Calculated properties

Compound, Space group, Case, Theory, ΔEf [eV atom⁻¹], experimental value
Ni4DyP2, No. 136, -, GGA-PBE, -0.8, -
Ni3TiSi2, No. 191, -, r²SCAN, -0.6, -
BeCuBSe3, No. 20, -, HSE, -0.5, -
Rb3SbBrCl5, No. 1, spin-paired calculation, r2SCAN+rVV10, -1.8, -
Al2Pd3Ca, No. 74, spin-paired calculation, r²SCAN, -0.9, -
TlAu3Se2, C2/m, -, GGA-PBEsol, -0.1, -
rhombohedral bismuth telluride, -, -, vdW-DF-cx, -0.2, formation enthalpy = -79 kJ/mol (trigonal)
V2Gd3B10, No. 191, -, GGA-PBE, -0.6, -
lead tetrafluoride (PbF4), No. 125, -, r2SCAN+rVV10, -2.1, "PbF4 (I4/mmm): formation enthalpy = -1.952 eV/atom (single crystal, 298 K)"
Ir5CrBaP2, No. 123, -, r²SCAN, -0.6, -
CuSi2N3, No. 36, -, r²SCAN, -0.9, -
PbCsAs, No. 12, -, r2SCAN+rVV10, -0.5, -
Cr3KS3, No. 176, -, r²SCAN, -1.0, -
Pb2TlKS3, No. 2, -, r2SCAN+rVV10, -0.7, -
MnCa2O3, No. 12, -, r2SCAN+U, -2.8, -
In2RaTe4, No. 66, -, r²SCAN, -1.0, -
Cd2Na3Cl7, No. 166, -, vdW-DF3-opt2, -1.5, -
HfCoBi2O6, No. 146, -, r2SCAN+U, -2.0, -
PdScHo, No. 62, -, r²SCAN, -0.7, -
PdSeCl, No. 12, -, r2SCAN+rVV10, -0.5, -
Ti3NH4, No. 166, -, r²SCAN, -0.9, -
TaLiO2F2, No. 129, -, r2SCAN+rVV10, -3.2, -
Ba2TlSbO6, No. 225, -, r²SCAN, -2.1, -
SiN2, No. 205, -, GGA-PBE, -0.5, -
Ge4AsTe5, Imm2, -, r2SCAN+rVV10, 0.0, -
PtSe, No. 131, -, r2SCAN+rVV10, -0.3, -
Mn5O10H2, No. 8, -, r2SCAN+U, -1.8, -
Ga2Tc2MoGe4, No. 107, -, GGA-PBEsol, -0.3, -
Ho2SbTe, No. 187, -, r²SCAN, -1.4, -
Cd2Ir, No. 63, -, r²SCAN, 0.1, -
Eu4As2O, I4/mmm, -, r²SCAN, -1.9, -
W2TaCuS6, No. 193, -, GGA-PBE, -0.8, -